Formula & System & Theory & Remark & Result \\
\hline
O vacancy near the amorphous HfO$_{2}$/amorphous InGa$_{3}$Zn$_{2}$O$_{8}$ interface & 1.7 Å into the amorphous InGa3Zn2O8 from interface 2, total charge +2, reaction: H in the O vacancy + H on a nearby anion → the vacancy + H2 & HISS & one path at one site in one model; not checked against measurements & forward barrier 0.62 eV; reverse barrier 0.69 eV; reaction energy (final less initial state) -0.06 eV \\
V_O near the a-SiO$_{2}$/a-InGaZnO$_{4}$ interface, model 2 & 5.3 Å into the amorphous SiO2 from interface 2, total charge 0, reaction: Si-Si + H2 → Si-H + H-Si & RPBE & one path at one site in one model; may include a change elsewhere in the stack; not checked against measurements & forward barrier 1.57 eV; reverse barrier 3.19 eV; reaction energy (final less initial state) -1.62 eV \\
a Ge dangling bond (backed by three Ge) near the interface of GeO2 on Ge(001) & 0.9 Å into the Ge from interface 1, total charge +1, reaction: Ge-H + H on an anion → bare Ge + H2 & r²SCAN & one path at one site in one model; a lower spin state wasn't relaxed; not checked against measurements & forward barrier 1.24 eV \\
O vacancy near the interface between amorphous HfO$_{2}$ and monolayer WS$_{2}$, HfO$_{2}$ on top & 1.1 Å into the amorphous HfO2 from interface 1, total charge +1, reaction: H in the O vacancy → the vacancy + H on a nearby anion & HISS & one path at one site in one model; a lower spin state wasn't relaxed; not checked against measurements & forward barrier 3.10 eV; reverse barrier 0.69 eV; reaction energy (final less initial state) 2.41 eV \\
SiO$_{2}$/Si(001) interface (model 2) & Si dangling bond (backed by three Si, a model of the Pb1 centre) near the interface, 1.1 Å into the Si from interface 2, total charge +1, reaction: Si-H + H on an anion → bare Si + H2 & HSE06 & one path at one site in one model; the H2 is bound to the site; this method missed its lab check & forward barrier 0.63 eV; reverse barrier 0.36 eV; reaction energy (final less initial state) 0.27 eV \\
near-interface oxygen vacancy at Al$_{2}$O$_{3}$/4H-SiC(0001) & 0.8 Å into the amorphous Al2O3 from interface 1, the Si face, (0001), of 4H-SiC against Al2O3, total charge 0, reaction: the O vacancy + H2 → 2 H on its cations & HSE06 & one path at one site in one model; not checked against measurements & forward barrier 0.98 eV; reverse barrier 1.49 eV; reaction energy (final less initial state) -0.51 eV \\
a Si dangling bond (backed by three O) near the interface of SiO2 on the polar faces of 4H-SiC & 4.6 Å into the amorphous SiO2 from interface 1, the Si face, (0001), of 4H-SiC against SiO2, total charge 0, reaction: Si• + H2O → Si-OH + H & r²SCAN+rVV10 & one path at one site in one model; a higher saddle may be missing; more than one step, with one saddle converged; not checked against measurements & forward barrier 0.58 eV; reverse barrier 1.07 eV \\
Si dangling bond with two Si and one O back bonds near the interface of Si(001) with a HfO$_{2}$/SiO$_{2}$ stack & 0.6 Å into the Si from interface 1, the upper (001) face of Si against SiO2, total charge 0, reaction: Si-H → H in one of that atom's back bonds & HSE06 & one path at one site in one model; this method missed its lab check & forward barrier 2.19 eV \\
an O vacancy near the interface of amorphous Al2O3 on ZnO(11-20) & 0.5 Å into the ZnO from interface 1, total charge 0, reaction: the O vacancy + H2 → 2 H on its cations & HISS & one path at one site in one model; the H2 is bound to the site; not checked against measurements & forward barrier 0.78 eV; reverse barrier 1.59 eV; reaction energy (final less initial state) -0.81 eV \\
near-interface N-Ga3 dangling bond for Al$_{2}$O$_{3}$ on Al$_{0.25}$Ga$_{0.75}$N(0001) & 1.0 Å into the Al0.25Ga0.75N from interface 2, the N face, (000-1), of Al0.25Ga0.75N against Al2O3, total charge 0, reaction: N-H + H′2 → N-H′ + HH′ & RPBE & one path at one site in one model; not checked against measurements & forward barrier 1.87 eV; reverse barrier 1.87 eV; reaction energy (final less initial state) 0.00 eV \\
a Si dangling bond (backed by two Ge and one O) near the interface of HfO2/SiO2 on Si0.75Ge0.25(001) strained to Si & 0.4 Å into the Si0.75Ge0.25 from interface 4, the lower (001) face of Si0.75Ge0.25 against SiO2, total charge 0, reaction: among the atoms of Si-H + HCl, a step that breaks Si-H, O-H and Hf-Cl and forms Si-Cl and H-H & HSE06 & one path at one site in one model; a more direct path may be much lower; not checked against measurements & forward barrier 2.30 eV \\
a Ge dangling bond (backed by two Si and one Ge) near the interface of SiO2 on relaxed Si0.75Ge0.25(001) & 0.9 Å into the Si0.75Ge0.25 from interface 1, total charge 0, reaction: Ge• + H2 → Ge-H + H & RPBE & one path at one site in one model; the released atom ends up bonded, not free; an end point may not be fully relaxed; the same calculation in HSE06 missed its lab check & forward barrier 1.26 eV; reverse barrier 0.42 eV; reaction energy (final less initial state) 0.84 eV \\
an O vacancy near the interface of amorphous HfO2 on amorphous SiO2 & 2.0 Å into the amorphous HfO2 from interface 1, total charge 0, reaction: among the atoms of the O vacancy + H2, a step that breaks Hf-H, Hf-O, Hf-H, Hf-O, Hf-O and Hf-H and forms Hf-O, Hf-H, Hf-O, Hf-O, Hf-O, Hf-O, Hf-H, Hf-H and O-Si & RPBE & one path at one site in one model; a more direct path may be much lower; may include a change elsewhere in the stack; the start was held apart, and is no minimum; a doubtful saddle; no saddle lies above both ends; the start differs between HSE06 and r2SCAN; not checked against measurements & forward barrier 0.00 eV \\
near-interface Ge dangling bond with two Si and one Ge back-bonds at SiO$_{2}$ on strain-relaxed Si$_{0.25}$Ge$_{0.75}$(001) & 0.9 Å into the Si0.25Ge0.75 from interface 1, total charge +1, reaction: Ge-H + H on an anion → bare Ge + H2 & HSE06 & one path at one site in one model; the reactants have a lower arrangement; this method missed its lab check & forward barrier 0.32 eV; reaction energy (final less initial state) -0.15 eV \\
ordinary Zn–O bond in the vicinity of the interface of amorphous Al$_{2}$O$_{3}$ on amorphous InGaZn$_{4}$O$_{7}$ & 0.2 Å into the amorphous Al2O3 from interface 1, total charge 0, reaction: Zn-O + H2O → Zn-OH + H-O & HISS & one path at one site in one model; not checked against measurements & forward barrier 1.40 eV; reverse barrier 1.26 eV; reaction energy (final less initial state) 0.14 eV \\
V_N near the Si$_{3}$N$_{4}$/GaN interface on the polar faces of GaN & 1.5 Å into the amorphous Si3N4 from interface 1, the Ga face, (0001), of GaN against Si3N4, total charge +1, reaction: the N vacancy + H2 → 2 H on its cations & HISS & one path at one site in one model; the bonds that change differ from those named; not checked against measurements & forward barrier 0.69 eV; reverse barrier 1.06 eV; reaction energy (final less initial state) -0.38 eV \\
silicon dangling bond backed by one germanium, one oxygen and one silicon atom near the interface of HfO$_{2}$/SiO$_{2}$ on Si$_{0.5}$Ge$_{0.5}$(001) strained to the silicon lattice & 0.4 Å into the Si0.5Ge0.5 from interface 4, the lower (001) face of Si0.5Ge0.5 against SiO2, total charge 0, reaction: Si• + H2 → Si-H + H & HISS & one path at one site in one model; the released atom ends up bonded, not free; the same calculation in HSE06 missed its lab check & forward barrier 0.99 eV \\
an O vacancy near the interface of amorphous HfO2 on amorphous In3GaZn2O8 & 0.5 Å into the amorphous In3GaZn2O8 from interface 1, total charge +2, reaction: H in the O vacancy + H on a nearby anion → the vacancy + H2 & r²SCAN & one path at one site in one model; the reactants have a lower arrangement; not checked against measurements & forward barrier 0.78 eV; reaction energy (final less initial state) 0.67 eV \\
V_O near the orthorhombic Hf$_{0.5}$Zr$_{0.5}$O$_{2}$(100)/amorphous SiO$_{2}$ interface & 5.9 Å into the orthorhombic Hf0.5Zr0.5O2 from interface 1, total charge +1, reaction: H in the O vacancy → the vacancy + H on a nearby anion & r²SCAN & one path at one site in one model; not checked against measurements & forward barrier 2.89 eV; reverse barrier 0.03 eV; reaction energy (final less initial state) 2.85 eV \\
a Ge dangling bond (backed by three Ge) near the interface of Al2O3 on Ge(001) & 0.7 Å into the Ge from interface 1, the upper (001) face of Ge against Al2O3, total charge 0, reaction: among the atoms of Ge• + HF, a step that breaks Ge-Ge and O-H and forms Ge-H and Ge-O & r²SCAN+rVV10 & one path at one site in one model; a more direct path may be much lower; not checked against measurements & forward barrier 1.70 eV \\
oxygen vacancy near the Si$_{4}$O$_{5}$N$_{2}$/Si(001) interface & 4.7 Å into the amorphous Si4O5N2 from interface 1, total charge 0, reaction: among the atoms of Si-Si + a free H atom, a step that forms Si-H & r²SCAN & one path at one site in one model; a more direct path may be much lower; the start was held apart, and is no minimum; a doubtful saddle; no saddle lies above both ends; more than one step, with one saddle converged; not checked against measurements & forward barrier 0.00 eV \\
host O atom near the interface of a-HfO$_{2}$ on a-InGaZnO$_{4}$ & 4.1 Å into the amorphous InGaZnO4 from interface 2, total charge +1, reaction: O-H → H on another O, sought towards the channel's middle & HISS & one path at one site in one model; not checked against measurements & forward barrier 0.70 eV \\
N-Ga3 dangling bond near the polar GaN/SiO$_{2}$ interfaces & 0.8 Å into the GaN from interface 2, the N face, (000-1), of GaN against SiO2, total charge 0, reaction: N• + H2 → N-H + H & LC-ωPBE & one path at one site in one model; the reactants have a lower arrangement; not checked against measurements & forward barrier 0.12 eV; reaction energy (final less initial state) -0.83 eV \\
ordinary Zn–O bond in the vicinity of the interface of amorphous HfO$_{2}$ on amorphous InGaZn$_{4}$O$_{7}$ & 1.9 Å into the amorphous InGaZn4O7 from interface 2, total charge 0, reaction: Zn-O + H2 → Zn-H + H-O & r²SCAN+rVV10 & one path at one site in one model; may include a change elsewhere in the stack; not checked against measurements & forward barrier 0.76 eV; reverse barrier 0.17 eV; reaction energy (final less initial state) 0.59 eV \\
V_N near the Si$_{3}$N$_{4}$/Al$_{0.25}$Ga$_{0.75}$N interface on the polar faces of Al$_{0.25}$Ga$_{0.75}$N & 3.4 Å into the amorphous Si3N4 from interface 1, the metal face, (0001), of Al0.25Ga0.75N against Si3N4, total charge +2, reaction: H in the N vacancy → the vacancy + H on a nearby anion & r²SCAN & one path at one site in one model; not checked against measurements & forward barrier 1.47 eV; reverse barrier 1.79 eV; reaction energy (final less initial state) -0.33 eV \\
O vacancy near the amorphous HfO$_{2}$/amorphous In$_{2}$O$_{3}$ interface & 1.0 Å into the amorphous HfO2 from interface 1, total charge +2, reaction: among the atoms of H in the O vacancy + H on a nearby anion, a step that breaks In-H, Hf-H and O-H and forms In-H, Hf-H and O-H & HSE06 & one path at one site in one model; a more direct path may be much lower; not checked against measurements & forward barrier 1.68 eV; reverse barrier 1.67 eV \\
twofold-coordinated N with a dangling bond (bonded to two Si) near the Si$_{2}$N$_{2}$O/Si(001) interface & 0.9 Å into the amorphous Si2N2O from interface 1, total charge 0, reaction: N• + H2 → N-H + H & r²SCAN+rVV10 & one path at one site in one model; the released atom ends up bonded, not free; an end point may not be fully relaxed; more than one step, with one saddle converged; the path dips below its start; not checked against measurements & forward barrier 1.06 eV \\
Ga dangling bond with two As and one O back-bond near the Al$_{2}$O$_{3}$/Ga-terminated GaAs(001) interface & 0.8 Å into the GaAs from interface 1, the upper cation-terminated (001) face of GaAs against Al2O3, total charge 0, reaction: Ga• + H2 → Ga-H + H & HISS & one path at one site in one model; the released atom ends up bonded, not free; not checked against measurements & forward barrier 0.80 eV; reverse barrier 1.05 eV; reaction energy (final less initial state) -0.25 eV \\
O vacancy near the amorphous ZrO$_{2}$/amorphous Al$_{2}$O$_{3}$ interface & 0.1 Å into the amorphous Al2O3 from interface 1, total charge +1, reaction: H in the O vacancy → the vacancy + H on a nearby anion & HSE06 & one path at one site in one model; not checked against measurements & forward barrier 2.10 eV; reverse barrier 0.12 eV; reaction energy (final less initial state) 1.98 eV \\
a regular Al-O bond near the interface of orthorhombic Hf0.5Zr0.5O2(100) on amorphous Al2O3 & 1.1 Å into the amorphous Al2O3 from interface 1, total charge 0, reaction: Al-O + H2 → Al-H + H-O & HISS & one path at one site in one model; not checked against measurements & forward barrier 0.70 eV; reverse barrier 0.56 eV; reaction energy (final less initial state) 0.13 eV \\
a Ge dangling bond (backed by two Si and one Ge) near the interface of SiO2 on relaxed Si0.5Ge0.5(001) & 0.9 Å into the Si0.5Ge0.5 from interface 1, total charge 0, reaction: Ge• + H2O → Ge-OH + H & r²SCAN+rVV10 & one path at one site in one model; the released atom ends up bonded, not free; not checked against measurements & forward barrier 0.92 eV \\
O vacancy near the amorphous Al$_{2}$O$_{3}$/amorphous InGaZnO$_{4}$ interface & 2.4 Å into the amorphous InGaZnO4 from interface 1, total charge 0, reaction: the O vacancy + H2 → 2 H on its cations & HSE06 & one path at one site in one model; the reactants have a lower arrangement; not checked against measurements & forward barrier 0.04 eV; reaction energy (final less initial state) -1.46 eV \\